Computed values

Compound & System & Functional & Remark & ΔE_rxn (species adsorbed separately) [eV] \\
\hline
reaction Ru(dmbd)(CO)3* + O* → Ru(CO)3* + CH3C(CH2)C(CH2)(CH3)O* on Ru(10-11) & dmbd: 2,3-dimethylbutadiene & optB88-vdW//rev-vdW-DF2 & this method puts whole depositions too far uphill; a ligand is bound by another atom than usual & 0.78 \\
the reaction CH3N(CH)CH* → CH3NCH* + CH* on Mo(110) & - & rev-vdW-DF2 & not checked against measurements & -1.59 \\